{"formula": "CaCuNpSe₃", "sg": "Cmcm", "xc": "r2SCAN", "hole eff. mass (a direction) [m_e]": 0.34, "hole mass parallel to the c-axis [m_e]": 2.2, "m*h,b [m_e]": 2.2}
{"formula": "K₂HgAuCl₆", "sg": "C2/m", "xc": "r2SCAN+rVV10", "hole mass parallel to the c-axis [m_e]": 3.3, "m*h,b [m_e]": 14}
{"formula": "BaCoF₅", "sg": "C2/m", "xc": "r2SCAN+U", "hole effective mass mh* at 25° to the [101] axis [m_e]": 5.5, "hole effective mass mh* at 2° to the [101̄] axis [m_e]": 34, "m*h,b [m_e]": 39}
{"formula": "SrAgGaF₆", "sg": "P3̄1c", "xc": "r2SCAN", "mh* (ab plane) [m_e]": 8.5, "hole mass parallel to the c-axis [m_e]": 9.1}
{"formula": "rhombohedral cesium germanium bromide", "xc": "r2SCAN+rVV10", "mh* (ab plane) [m_e]": 0.15, "hole mass parallel to the c-axis [m_e]": 0.13}
{"formula": "SrGeN₂", "sg": "C2/c", "xc": "r2SCAN", "m*h,b [m_e]": 2.4, "hole effective mass at 2° from the a axis [m_e]": 2.5, "hole eff. mass (2° from ab-plane normal) [m_e]": 10}
{"formula": "Y₂Zr₈O₁₉", "sg": "P4̄m2", "xc": "r2SCAN", "mh* (ab plane) [m_e]": 6.9, "hole mass parallel to the c-axis [m_e]": 21}
{"formula": "CsKF₃", "sg": "P2₁/m", "xc": "r2SCAN", "hole effective mass at 11° from the a axis [m_e]": 24, "m*h,b [m_e]": 41}
{"formula": "C₁₇H₁₅CdNO₆", "sg": "C2/c", "xc": "r2SCAN+rVV10", "hole effective mass at 5° from the a axis [m_e]": 8.1}
{"formula": "ZnInAlSe₄", "sg": "I4̄", "xc": "r2SCAN+rVV10", "mh* (ab plane) [m_e]": 0.70, "hole mass parallel to the c-axis [m_e]": 0.94}
{"formula": "Mg₂TeI₂", "sg": "R3̄m", "xc": "r2SCAN+rVV10", "mh* (ab plane) [m_e]": 0.70}
{"formula": "C₁₃H₁₃ClCuN₂O₂", "sg": "P1̄", "xc": "r2SCAN+rVV10", "hole effective mass at 3° from the a axis [m_e]": 20}
{"formula": "NaBi₂SbO₆", "sg": "R3", "xc": "r2SCAN", "mh* (ab plane) [m_e]": 5.2, "hole mass parallel to the c-axis [m_e]": 16}
{"formula": "Bi₂(SeO₃)₂(SeO₄)", "sg": "C2/c", "xc": "r2SCAN", "hole effective mass at 24° from the a axis [m_e]": 6.2, "m*h,b [m_e]": 12, "hole eff. mass (24° from ab-plane normal) [m_e]": 13}
{"formula": "AmBr2", "sg": "Pnma", "xc": "r2SCAN+rVV10", "m*h,b [m_e]": 8.2, "hole mass parallel to the c-axis [m_e]": 38}
{"formula": "BaCu₂Ge₂O₇", "sg": "Pnma", "xc": "r2SCAN", "hole mass parallel to the c-axis [m_e]": 5.1, "m*h,b [m_e]": 14, "hole eff. mass (a direction) [m_e]": 42}